r2SCAN run on Mg5Sn3 (Cmmm) finished: spectral extent of optical hyperbolicity = 0.00 eV, mean imaginary part of the interband dielectric function from 800 to 2500 nm = 37
r2SCAN run on Sr2CaPt4In3 (P-4m2, No. 115) finished: spectral extent of optical hyperbolicity = 0.00 eV, mean imaginary part of the interband dielectric function from 800 to 2500 nm = 35
r2SCAN run on LaYNi4In2 (Pmm2) finished: spectral extent of optical hyperbolicity = 0.00 eV, mean imaginary part of the interband dielectric function from 800 to 2500 nm = 44
r2SCAN run on CaPd2In (P63/mmc) finished: spectral extent of optical hyperbolicity = 0.00 eV, mean imaginary part of the interband dielectric function from 800 to 2500 nm = 21
r2SCAN run on Y2SnN (R-3m, No. 166) finished: spectral extent of optical hyperbolicity = 0.00 eV, mean imaginary part of the interband dielectric function from 800 to 2500 nm = 26
r2SCAN run on Y3Mg3Au2Al (P-62m, No. 189) finished: spectral extent of optical hyperbolicity = 0.00 eV, mean imaginary part of the interband dielectric function from 800 to 2500 nm = 35
r2SCAN run on Ca3Pd2Ga9 (Immm, No. 71) finished: spectral extent of optical hyperbolicity = 0.00 eV, mean imaginary part of the interband dielectric function from 800 to 2500 nm = 33
r2SCAN run on Li8Pb3 (R-3m, No. 166) finished: spectral extent of optical hyperbolicity = 0.00 eV, mean imaginary part of the interband dielectric function from 800 to 2500 nm = 23
r2SCAN run on RuRh4 (I4/m, No. 87) finished: spectral extent of optical hyperbolicity = 0.00 eV, mean imaginary part of the interband dielectric function from 800 to 2500 nm = 80
r2SCAN+rVV10 run on Sr6RhIr (Amm2, No. 38) finished: spectral extent of optical hyperbolicity = 0.00 eV, mean imaginary part of the interband dielectric function from 800 to 2500 nm = 22
r2SCAN run on Pt4Zn4Ga3 (Immm, No. 71) finished: spectral extent of optical hyperbolicity = 0.00 eV, mean imaginary part of the interband dielectric function from 800 to 2500 nm = 35
r2SCAN run on ScMg2Cu (I4/mmm, No. 139) finished: spectral extent of optical hyperbolicity = 0.00 eV, mean imaginary part of the interband dielectric function from 800 to 2500 nm = 31